The reaction Ni(tfac)* + Cl* → Ni vacancy + NiCl(tfac)(g) (tfac = trifluoroacetylacetonate) at a top Ni atom (originally bonded to 5 Cl) on (10-14) facet of NiCl2 (surface area of 1.44 nm² per cell) was studied in RPBE//r²SCAN+rVV10 (remark: not checked against measurements), where its desorption energy of the etch product equals 0.55 eV.

An In atom (neighbours O at 2.11, 2.12, 2.15 and 2.19 Å; H at 1.80 Å; nearest metal Zn at 3.00 Å; 1.8 Å from the defect) at interstitial H (charge -1; as H on metal; nearest metals In at 1.8 Å, Zn at 2.0 Å, In at 2.8 Å, Ga at 2.9 Å and Zn at 3.2 Å) in amorphous oxide with a metal composition of In:Ga:Zn = 1:3:2 was studied in r2SCAN (remark: such values missed their lab check, which had only other elements; a learned potential made the glass; usually not the lowest form at this charge), where its quadrupole coupling C_Q of ¹¹⁵In equals -79 MHz and its field-gradient asymmetry η equals 0.80.

Within PBE0-D3(BJ)//ωB97X-D3(BJ), the gas-phase dissociative electron attachment e⁻ + BF3(NCMe) → BF2(NCMe)⁻ + F (NCMe: acetonitrile) (remark: not checked against measurements) is found to have a thermochemical threshold energy at 0 K of 4.63 eV.

Within LC-ωPBE-D3(BJ)/SMD//B3LYP-D4, Si-N bond scission by aqueous NH3 in Si(OH)3-NHSiH3 (a model cluster for Si3N4) (3 additional explicit H₂O, etchant at 1 mol L⁻¹, associative reaction path) (remark: this method missed its lab check) is found to have a Gibbs energy of the third intermediate relative to the separated reactants (adduct, 25 °C) of 45.6 kJ/mol, a Gibbs energy of the fourth transition state relative to the separated reactants (Si-N breaks, 25 °C) of 72.7 kJ/mol and a Gibbs energy of the product complex relative to the separated reactants (25 °C) of 37.1 kJ/mol.

The reaction Si-H* + MoOCl4 → Si-(MoOCl4·H)* on α-cristobalite SiO2(101) surface with 4.9 Si-H groups per nm² (A = 1.63 nm² per cell) was studied in optB88-vdW//r²SCAN+rVV10 (remark: r2SCAN+rVV10 missed its lab check on barriers), where its activation barrier (from the adsorbed state) equals 1.33 eV and its transition-state energy (relative to the separated reactants) equals 0.70 eV.

A full inhibitor layer of butanethiol (bound by BuSH → C4H9S* + H*) on bare CoSi2(111), ending in a Si-Co-Si trilayer (1.10 nm² cell, 3.6 molecules per nm²) was studied in r²SCAN+rVV10, where its work function equals 3.21 eV.

an isolated Cu adatom on W(100) was studied in RPBE (remark: the same calculation in r2SCAN+rVV10 missed its lab check on barriers), where its hopping diffusion barrier in the easiest direction equals 0.506 eV and its hopping diffusion barrier in the second easiest direction equals 0.625 eV.

Within optB88-vdW//rev-vdW-DF2, dissociation of adsorbed CH3 into CH2* and H* on Al-terminated Al3Ta(110) (remark: not checked against measurements) is found to have a reaction energy (each species adsorbed separately) of 0.56 eV.

The 18 O atoms (those within 4 Å of the defect) at an O vacancy holding one H (charge -1; as H on metal; the missing O was bonded to 2 In and 2 Ga; nearest metals In at 1.5 Å, Zn at 1.7 Å, In at 2.3 Å, Ga at 2.8 Å and Ga at 3.7 Å) in amorphous In-Ga-Zn oxide (In:Ga:Zn = 4:2:3) was studied in r2SCAN (remark: not checked against measurements; a learned potential made the glass; metals trap two of the electrons, and in HSE06 such forms are almost never as stable as charge +1; without the cell's charged background, about 0.2 eV higher per unit of positive charge), where its mean initial-state O 1s binding-energy shift (relative to the same atoms without the defect) equals 0.06 eV.

CHCHC* → CHCC* + H* on the Sc/Si-terminated ScSi(010) surface (lattice constants c < a < b) was studied in harmonic transition-state theory on optB88-vdW//rev-vdW-DF2 (remark: the same calculation in rev-vdW-DF2 missed its lab check on barriers), where its log10 of the forward rate constant in s⁻¹ (200 °C) equals -2.6, its log10 of the forward rate constant in s⁻¹ (300 °C) equals 0.2 and its log10 of the forward rate constant in s⁻¹ (400 °C) equals 2.2.

Within LAK on r²SCAN geometries, an O atom (neighbours Ga at 1.84 Å (which has 4 O), Zn at 1.89 Å (2 O), Zn at 1.98 Å (4 O); 3.25 Å from the defect) at an O vacancy holding one H (charge +1; as H on metal; the missing O was bonded to 1 Ga and 2 Zn; nearest metals Zn at 1.8 Å, Zn at 2.6 Å, Ga at 3.5 Å, Zn at 3.6 Å and Zn at 3.6 Å) in non-crystalline InGaZnO4 (remark: such values missed their lab check; a learned potential made the glass; includes a lasting rearrangement of the glass) is found to have a quadrupole coupling C_Q of ¹⁷O of 3.32 MHz and a field-gradient asymmetry η of 0.70.

Within r2SCAN, an O atom (neighbours In at 2.09 Å (which has 5 O), In at 2.19 Å (6 O), In at 2.27 Å (5 O), In at 2.27 Å (5 O); 2.54 Å from the defect) at an O vacancy (charge +1; the missing O was bonded to 3 In and 1 Zn; nearest metals In at 2.1 Å, In at 2.3 Å, Zn at 2.6 Å, In at 2.7 Å and Zn at 2.9 Å) in amorphous In-Ga-Zn oxide (In:Ga:Zn = 3:1:1) (remark: not checked against measurements; a learned potential made the glass; it may ionize in a larger cell; this form is never the stable one in HSE06) is found to have an isotropic ¹⁷O hyperfine coupling of -54.2 MHz, a principal ¹⁷O hyperfine value (smallest in size) of -49.8 MHz, a principal ¹⁷O hyperfine value (middle in size) of -50.5 MHz and a principal ¹⁷O hyperfine value (largest in size) of -62.2 MHz.

tetragonal Ge1 La1 Ru1 (#129) (structure optimized with r2SCAN) was studied in HSE06, where its ballistic conductance per area (across the (001) plane) equals 0.490 ×10¹⁵ S/m², its ballistic conductance per area (across the (100) plane) equals 0.403 ×10¹⁵ S/m², its ballistic conductance per area (across the (110) plane) equals 0.420 ×10¹⁵ S/m², its ballistic conductance per area (across the (101) plane) equals 0.460 ×10¹⁵ S/m² and its ballistic conductance per area (across the (111) plane) equals 0.444 ×10¹⁵ S/m².

Within r²SCAN+rVV10, a free-standing (100) film of 8 cation layers cut from monoclinic (P21/c) HfO2 (bare) (remark: not checked against measurements) is found to have a spacing between cation layers 1 and 2 (counted from the surface, mean of both faces) of 2.190 Å, a spacing between cation layers 2 and 3 (counted from the surface, mean of both faces) of 2.786 Å, a spacing between cation layers 3 and 4 (counted from the surface, mean of both faces) of 2.236 Å and a spacing between cation layers 4 and 5 (counted from the surface, mean of both faces) of 2.783 Å.

rhombohedral calcium disilicide (#166) (0.2 at.% Si-rich) was studied in PBEsol + transition-state theory with r²SCAN vibrations (remark: the same calculation in r2SCAN missed its lab check on diffusion in compounds; a lower path may exist), where its Arrhenius activation energy at 300 °C of the net-transport (not tracer) diffusivity of Si (in the basal plane) equals 1.29 eV, its log10 of the net-transport (not tracer) diffusivity of Si in cm²/s at 100 °C (in the basal plane) equals -17.4, its log10 of the net-transport (not tracer) diffusivity of Si in cm²/s at 300 °C (in the basal plane) equals -12.7 and its log10 of the net-transport (not tracer) diffusivity of Si in cm²/s at 400 °C (in the basal plane) equals -11.0.

the gas-phase dissociation HfI(NMe2)2⁻ → Hf(NMe2)2⁻ + I was studied in ωB97M-V//ωB97X-D3(BJ) (remark: not checked against measurements; includes a large, rough spin-orbit shift), where its dissociation energy at 0 K equals 4.21 eV.

Ruthenium replacing rhodium at the pure edge (1/2)⟨110⟩ dislocation in cubic rhodium metal (#225) (Burgers vector b = 1/2⟨110⟩, ξ = ⟨112⟩, glide on (111), linear defect density of 1 per 9.3 Å) was studied in PBEsol (remark: the same calculation in r2SCAN missed its lab check in other metals; only the best place tried, as it's hardly bound or is repelled), where its binding energy to the dislocation (positive if they attract) equals 0.02 eV.

Within r²SCAN + a Boltzmann size-effect model, tetragonal Ag1 Pt5 Si1 (#123) (single-crystalline, specularity parameter p = 0, average over crystal orientations) (remark: not checked against measurements; its bulk resistivity comes from a calculation that missed its lab check) is found to have a thin-film resistivity at 295 K (5 nm thick) of 22.1 μΩ cm, a thin-film resistivity at 295 K (10 nm thick) of 17.8 μΩ cm, a thin-film resistivity at 295 K (20 nm thick) of 15.5 μΩ cm and a thin-film resistivity at 295 K (50 nm thick) of 14.1 μΩ cm.

Within PBE0-D3(BJ) on r²SCAN+rVV10 geometries, one He atom in H-free amorphous silicon oxycarbide with 9 at.% C (Si42C10O64 model) (at the bottleneck of one simulation cell, within a ring of 7 Si and 7 O, centered 2.3 Å from the nearest atom of the unperturbed glass, shortest contact He···O 2.38 Å) (remark: not checked against measurements; the glass is a bond-switching model) is found to have a barrier to permeation (highest point of the easiest path through the glass, relative to the free gas) of 0.14 eV and a barrier to diffusion (highest point of the easiest path through the glass, relative to the lowest site) of 0.18 eV.

Within RPBE-D3//r²SCAN+rVV10, SiMe4 adsorbed on β-Si3N4(0001) with 6.0 NH2 and 6.0 NH per nm² (0.67 intact molecules per nm²) (remark: not checked against measurements) is found to have an adsorption energy (negative if bound) of -0.46 eV.

C2H4 on the TiN(111) surface with a full monolayer of O substituting for the next N layer (1.08 intact molecules per nm²) was studied in rev-vdW-DF2 (remark: not checked against measurements; an idealized termination), where its adsorption energy (negative if bound) equals -0.18 eV.

Within r2SCAN, Sc-doped polar orthorhombic (Pca2_1) ZrO2 with Sc on 6.25% of cation sites, compensating vacancies on 1.56% and uncompensated vacancies on 3.12% of the O sites (cell and ions relaxed to zero stress, single Zr30Sc2O61 SQS cell, single-domain state, 1 along the long axis, 3 along P measured from the fluorite phase) (remark: not checked against measurements) is found to have an elastic constant C11 of 333 GPa, an elastic constant C22 of 363 GPa, an elastic constant C33 of 359 GPa, an elastic constant C23 of 123 GPa, an elastic constant C13 of 104 GPa and an elastic constant C12 of 133 GPa.

an isolated pair of neutral Sn and W atoms (lowest electronic state found) was studied in scalar-relativistic r²SCAN, where its highest occupied orbital energy (1.5 Å apart) equals -4.43 eV, its highest occupied orbital energy (1.6 Å apart) equals -4.17 eV, its highest occupied orbital energy (1.8 Å apart) equals -4.83 eV, its highest occupied orbital energy (2 Å apart) equals -4.63 eV, its highest occupied orbital energy (2.2 Å apart) equals -4.55 eV and its highest occupied orbital energy (2.4 Å apart) equals -4.48 eV.

Within RPBE//rev-vdW-DF2, H transfer from HCOOH* to Me-amd* to form HMe-amd* and HCOO* on Ir(111) (HMe-amd: N,N'-dimethylacetamidine, Me-amd: N,N'-dimethylacetamidinate) is found to have an activation barrier from the separately adsorbed reactants of 0.60 eV.